{"compound": "L12 Pt3Pb", "method": "DFT-r2SCAN", "density of states within about 0.2 eV of the Fermi level [states/eV per atom]": 0.276, "mean Fermi velocity [10⁵ m/s]": 3.064}
{"compound": "POF", "space_group": "P21", "method": "PET-OMat-S+D3(BJ) (machine-learned potential)", "lowest optical phonon at the zone centre (negative if imaginary) [cm⁻¹]": 61.19}
{"compound": "PtN2O2", "space_group": "R-3m", "system": "+4.5% biaxial strain in the (0001) plane", "method": "rev-vdW-DF2", "remark": "without LO-TO splitting", "highest zone-center phonon [cm⁻¹]": 2426}
{"compound": "NbMo2SiC4", "space_group": "P3m1", "method": "DFT-HSE06", "volume [Å³ per atom]": 12.1}
{"compound": "NbNiSi", "space_group": "P63mc", "method": "DFT-r2SCAN", "resistivity from phonons at 300 K (in the basal plane) [μΩ cm]": 202.1, "resistivity from phonons at 300 K (along c) [μΩ cm]": 38.19, "electron-phonon coupling constant λ": 0.512, "electrons' mean free path at 300 K [nm]": 2.652}
{"compound": "ordered ZrCuGa0.5Al0.5", "space_group": "P-6m2", "method": "DFT-r2SCAN", "density of states within about 0.2 eV of the Fermi level [states/eV per atom]": 0.731, "Drude plasma energy (mean over directions) [eV]": 4.114, "Drude plasma energy (in the basal plane) [eV]": 3.982, "Drude plasma energy (along c) [eV]": 4.365, "resistivity times mean free path, ρλ (mean over directions) [10⁻¹⁶ Ω m²]": 12.25, "resistivity times mean free path, ρλ (in the basal plane) [10⁻¹⁶ Ω m²]": 13.49}
{"compound": "CrAgTe4", "space_group": "P2/m", "method": "DFT-r2SCAN", "remark": "not the ground state", "density [g/cm³]": 6.487, "mean distance to the nearest neighbour [Å]": 2.740, "lattice constant a [Å]": 5.558, "lattice constant b [Å]": 4.106, "lattice constant c [Å]": 7.520, "β of the conventional cell [°]": 91.25}
{"compound": "YAgSe2", "space_group": "P-3m1", "method": "DFT-r2SCAN", "calculated band gap [eV]": 1.49}
{"compound": "Ti2ZnGa", "space_group": "I4/mmm", "method": "MACE-MPA-0 (machine-learned potential)", "bulk modulus [GPa]": 120}
{"compound": "SrBi2HfO6", "space_group": "R3", "method": "SevenNet-l3i5 (machine-learned potential)", "elastic constant C11 [GPa]": 126.0, "elastic constant C12 [GPa]": 107.1, "elastic constant C13 [GPa]": 44.90, "elastic constant C33 [GPa]": 98.17, "elastic constant C44 [GPa]": 24.25}
{"compound": "ordered NiGeS0.5Te1.5", "space_group": "R3m", "method": "optB88-vdW", "density of states within about 0.2 eV of the Fermi level [states/eV per atom]": 0.468}
{"compound": "ordered CaZnSe0.5Te1.5", "space_group": "Cm", "method": "DFT-r2SCAN", "calculated smallest direct gap [eV]": 1.448}
{"compound": "ordered Hf0.5Ti0.5SnC2", "space_group": "P3m1", "system": "-3% biaxial strain in the (11-20) plane, other dimensions held", "method": "DFT-r2SCAN", "calculated smallest direct gap [eV]": 1.516}
{"compound": "Ba2SrSiO5", "space_group": "I4/mcm", "method": "r²SCAN+D3(BJ)", "formation energy [eV per atom]": -3.18}
{"compound": "Ca2CdZnTe4", "space_group": "I-4", "method": "r²SCAN+D4", "hole mass (harmonic mean over directions) [m_e]": 0.858}
{"compound": "CuAsSe", "space_group": "Pnma", "method": "BEEF-vdW", "density of states within about 0.4 eV of the Fermi level [states/eV per atom]": 0.152}